DFT results

Compound; Symmetry; Functional; Result
Ta2NbPt; P4/mmm; PBEsol+DMFT; "long-time d-shell moment in the paramagnet (maximum over sites) 0.081 Bohr magnetons; max. instantaneous d moment 1.695 Bohr magnetons; effective mass enhancement 1.022"
Ti2CoPb; F-43m; PBEsol+DMFT; "long-time d-shell moment in the paramagnet (maximum over sites) 1.357 Bohr magnetons; max. instantaneous d moment 2.029 Bohr magnetons"